Computed values

* MnCmGeO₅ (space group P1̄): r2SCAN+U magnitude of the spin contribution to the manganese magnetic moment in the presence of SOC 3.30 μ_B, Cm-site μ_spin magnitude (incl. SO coupling) 6.19 μ_B, total spin magnetic moment with spin-orbit coupling 2.84 μB per formula unit
* Am₂O₅C (space group Cmcm): DFT (r2SCAN) spontaneous magnetization 1.31 T
* PtCuRbCl₆ (space group P312): r2SCAN+rVV10 cohesive energy with SOC 3.06 eV/atom
* Mg2NiCr3S8 (space group R-3m): DFT (r2SCAN) volume 18.5 Å³ per atom
* ZrRb₂Br₈ (space group C2/m): r2SCAN+rVV10 shifted to the HSE06 gap zero-frequency electronic refractive index 1.90, ε_inf 3.61, real refractive index (589 nm) 2.03, birefringence Δn at long wavelengths 0.481, birefringence at 589 nm 0.668, optical absorption edge at 1 μm⁻¹ (direct transitions only) 3.20 eV
* ZnCuBaF₇ (space group P2₁/c): r2SCAN shifted to the HSE06 gap zero-frequency electronic refractive index 1.66, ε_inf 2.77, real refractive index (589 nm) 1.71, birefringence Δn at long wavelengths 0.025, birefringence at 589 nm 0.032, Abbe number V_d 15
* PtTiZr₂N (space group P4/mmm): DFT (r2SCAN) plasma energy 3.84 eV, Fermi velocity v_F (rms) 3.88 ×10⁵ m/s, ρ_0λ product 14.5 ×10⁻¹⁶ Ω m², smallest intraband plasma frequency 3.75 eV, ħω_p (max) 4.01 eV, ρλ along the most favorable axis 13.4 ×10⁻¹⁶ Ω m²
* BaCuCrS3 (space group Cmcm): DFT (r2SCAN) 11 component of the elastic stiffness tensor in Voigt notation 141 GPa, 12 component of the elastic stiffness tensor in Voigt notation 47.2 GPa, 13 component of the elastic stiffness tensor in Voigt notation 30.6 GPa, 22 component of the elastic stiffness tensor in Voigt notation 108 GPa, 23 component of the elastic stiffness tensor in Voigt notation 37.4 GPa, 33 component of the elastic stiffness tensor in Voigt notation 140 GPa
* Rh₄Mg₃Lu (space group R3̄m): DFT (r2SCAN) R at λ = 450 nm 50 %, R at λ = 550 nm 53 %, R at λ = 633 nm 56 %, R at λ = 650 nm 59 %
* Au₅AgMg₂ (space group Pbam): DFT (r2SCAN) volume 17.3 Å³ per atom
* Nb₄TaSc (space group P1̄): DFT (r2SCAN) d_NN(Nb–Nb) 2.54 Å, closest Ta–Nb contact distance 2.81 Å, closest Sc–Nb contact distance 2.89 Å
* K₂HgPt(CN)₆·2H₂O (space group P2₁/c): hybrid DFT (HSE06) calculated energy band gap 3.78 eV